First-principles data

CuMg₂GaSe₄ [I4̄2m] by r2SCAN -> aa component of the lattice thermal conductivity tensor at 300 K (BTE with r2SCAN force constants) 6.01 W/m·K, r2SCAN lattice thermal conductivity κL in the b direction at 300 K from the phonon Boltzmann equation 6.01 W/m·K, c-axis κ_lat at 300 K from first-principles Boltzmann transport (r²SCAN) 5.52 W/m·K, Λ50 at 300 K (phonon BTE, r2SCAN) 98.3 nm, isotopically pure average lattice thermal conductivity at 300 K (r2SCAN, BTE) 5.95 W/m·K, relative weight of four-phonon processes in the scattering of heat-conducting phonons at 300 K (r2SCAN Boltzmann transport) 16.0 %
CaAuSn [Imm2] by the Boltzmann equation for a metal (on r2SCAN's electron-phonon coupling, with PBEsol's spin-orbit correction) -> 300 K mean free path of conduction electrons 9.6 nm, resistivity due to phonon scattering at 300 K, calculated with the r2SCAN functional and any correction for spin-orbit interaction 35.53 μΩ-cm, ρ(300 K) for 8 nm × 8 nm wire (r2SCAN, SOC-corrected where applicable) 45.7 μΩ-cm, τ_Drude (300 K, r2SCAN, SOC-corrected where applicable) 12.0 fs, r2SCAN electrical resistivity anisotropy ratio (max/min, including any SOC correction) 1.25, phonon-limited resistivity at 300 K along the most conductive direction (r2SCAN, with any spin-orbit correction) 31.54 μΩ-cm
Sc2Ge2O7 [Fd-3m] by r2SCAN0 -> total (electronic + ionic) dielectric constant 25.0
NaMgBO3 [C2/c] by a learned potential, harmonic, on a structure that the potential relaxed and DFT didn't -> lowest zone-center optical phonon frequency (MLIP, imaginary shown as negative) 74 cm-1, highest zone-centre mode wavenumber from an ML force field neglecting LO/TO splitting 1282 cm-1, lowest vibrational wavenumber among modes that double the unit cell (machine-learned force field, negative when imaginary) 10 cm-1, largest imaginary phonon frequency from a machine-learning potential (given as negative, 0 if none) 0 cm-1, highest phonon frequency from a machine-learned interatomic potential 1449 cm-1, first moment of the normalised phonon DOS from a machine-learned potential 484 cm-1
phoenicochroite (Pb₂CrO₅) by r2SCAN0 (remark: without LO-TO splitting) -> highest phonon wavenumber at q = 0 (without LO–TO splitting) 967 cm-1
TmRhGe [Pnma] by r2SCAN -> formation energy from the elements -1.08 eV atom⁻¹
AgZn₂InS₄ [I4̄2m] by Boltzmann equation in r2SCAN -> proportion of κL due to wave-like phonon tunnelling at 300 K (Boltzmann equation, r2SCAN) 2.74 %, anisotropy factor κ_lat(max)/κ_lat(min) at T = 300 K from the BTE with the r2SCAN meta-GGA 1.10, lowest directional κL at 300 K (r2SCAN, phonon BTE) 3.51 W/m·K, mean phonon Γ/ω at 300 K (r2SCAN BTE) 1.43 %, r2SCAN BTE lattice thermal conductivity at 300 K, averaged over x, y and z 3.74 W/m·K
NbGeH [P6̄m2] by r2SCAN -> bulk modulus K 167 GPa
Al₅As₃S₃ [Pmm2] by r2SCAN -> bulk modulus K 52 GPa
NbFeGe [P6̄2m] by r2SCAN -> largest local moment 2.47 μ_B, magnetization 0.00 T, modulus of the electron spin polarization P(EF) 0.00 %, energy gain of the FM state over the most stable alternative spin configuration -141 meV per magnetic atom
MgCdZn₂O₄ [I4̄2m], (102) surface by r2SCAN -> IP 5.85 eV
AuVO4 [P-1] by r2SCAN+U -> four-phonon contribution to the total scattering rate of heat-carrying phonons at 300 K (BTE, r2SCAN+U) 5.4 %, κL/κL,bulk for 50 nm grains at 300 K (r2SCAN+U) 45.4 %
TiTa₅C₆ [C2/m] by r2SCAN -> bulk modulus K 327 GPa
La₄In₄O₁₁ [P1], temperature: 900, bands: hse06, doping: 19 by Boltzmann transport at a constant relaxation time (r2SCAN's bands fitted to HSE06's, with spin-orbit coupling) -> CRTA Seebeck coefficient α at 900 K for 10¹⁹ cm⁻³ electron doping -477 μV/K, transport effective mass at an electron density of 10¹⁹ cm⁻³ and 900 K 1.04 mₑ, complexity factor at 900 K under 10¹⁹ cm⁻³ electron doping 1.5, maximum n-type power factor at 900 K (τ = 10 fs) 28.2 μW/(cm K²), maximum n-type power factor along the best axis at 900 K (τ = 10 fs) 72.8 μW/(cm K²), ratio of the maximum n-type power factor along the best axis to the worst-axis power factor at the same carrier concentration and 900 K 82.6
Ti3AsN [Cmcm] by r2SCAN -> ρ_calc 5.83 g cm⁻³, energy above the lowest-energy combination of other phases -34 meV/atom, energy of cohesion 5.74 eV atom⁻¹, density of states at the Fermi level 0.44 per eV per atom
Fe5Pt3 [P4/mmm] by r2SCAN -> V/N 13.5 A^3/atom
TaBSe [Cmcm] by r2SCAN -> ρ_calc 9.79 g cm⁻³, energy above the lowest-energy combination of other phases 338 meV/atom, energy of cohesion 6.09 eV atom⁻¹, density of states at the Fermi level 0.33 per eV per atom
perovskite CaIrO₃ by r2SCAN, for the best-conducting or the mean polarisation -> ħω_p of the lowest plasmon (most conductive polarisation or polarisation average) 1.33 eV
SrZnOSe [P63mc] by derived from AMSET without the carriers' screening of phonons (r2SCAN's bands fitted to HSE06's, with spin-orbit coupling), and from the phonons' Boltzmann equation (r2SCAN+rVV10) -> p-type zT_max at 600 K with κ_lat extrapolated from 300 K 0.080
Bi₂Te [P3̄m1] by r2SCAN+D4, with independent particles -> film extinction coefficient at 193 nm 1.13, film refractive index at 193 nm 1.11
Y₃O [R3̄c] by r2SCAN+rVV10 -> G 37 GPa, tensile modulus 94 GPa
CaMgAl [Imma] by r2SCAN -> bandwidth of hyperbolic dispersion 0.00 eV, chroma C* 8, lightness L* 85, a* 2, b* color value (+ yellow, − blue) 7, minimum plasma frequency over polarization directions 4.65 eV
ordered TbSe₀.₅S₀.₅ [I4₁/amd], (001) surface by r2SCAN -> surface formation energy 0.59 J/m²
HfZrO4 [P21] by r2SCAN -> total (electronic + ionic) dielectric constant 23.6; vs experiment: Hf0.5Zr0.5O2 (alloy): static permittivity 61 (10 nm film, 1 kHz, zero bias, oxygen-deficient (0.1 s ozone dose), mixed orthorhombic/tetragonal, small-signal capacitance)
Bi₃ScS₆ [P2₁/m] by r2SCAN+rVV10 -> bulk modulus K 48 GPa
ReO3-type CaHfF₆ by a thermal average over PBEsol's bands (fitted to HSE06's, with spin-orbit coupling) -> hole conductivity effective mass (HSE06 bands) 5.806 mₑ
KVO₂(TeO₄)·H₂O [P2₁/c] by HSE06 -> formation energy from the elements -1.46 eV atom⁻¹
AlB2-type MnB₂ by r2SCAN -> net magnetic moment μ 0.00 μB per atom; vs experiment: saturation moment per atom 0.19 μB (per Mn atom, corrected for Mn3B4 impurity)
Sc₃SiS₂ [Immm], (010) surface by r2SCAN -> surface formation energy 0.75 J/m²
ordered Mg₀.₇₅Zn₀.₂₅S [P4̄3m] by r2SCAN with independent particles and HSE06's gap -> reciprocal dispersive power 23.2, polarization anisotropy of the absorption onset 0.00 eV, IPA optical dielectric constant 4.16, theoretical maximum solar cell efficiency for a film 500 nm thick 0.0 %, α(589 nm) 0.00 per μm
V2MoRu [Fm-3m] by phonons alone in r2SCAN, at 300 K -> electron λ_mfp (300 K, r2SCAN) 14.4 nm
BaRh₆B₄ [P6/mmm], (303̄1) surface by r2SCAN -> work function 3.88 eV